Simulation summary

## α-cristobalite SiO2(101) with 4.9 single silanols per nm², Br atom (in Br2Sb; bonded to Sb; one of 2 alike) of the adsorbed product of the step O-H* + SbBr3 → O-SbBr2* + HBr, coverage 0.61 per nm²
r2SCAN ΔSCF on r2SCAN+rVV10 geometries results
remark: not checked against measurements; the product may have lower forms
initial-state part of the Br 3d5/2 shift (relative to Br bonded to Sb in gaseous SbBr3): -0.40 eV